Simulation summary

Formula, System, Theory, Remark, "Hf 4f7/2 core ionization energy (relative to the vacuum level of the surface with no adsorbate, calibrated using one experimental peak) [eV]"
"hydroxylated m-HfO₂(1̄11) surface with terminal OH, bridging OH and H₂O coverages of 2.3, 2.3 and 2.3 nm⁻²", "surface Hf atom (bonded to 7 O; 2.0 Å below the adsorbate-free surface's top heavy atom) beside intact adsorbed Hf(NEtMe)4, coverage 0.76 per nm²", HSE06 ΔSCF on r2SCAN+rVV10 geometries, "its lab check passed, but had no case like this; its calibration, in a metal, may not carry over; at best metastable, as a reacted form is lower; a bond of the surface opens; less sure for a transition metal in a compound", 21.10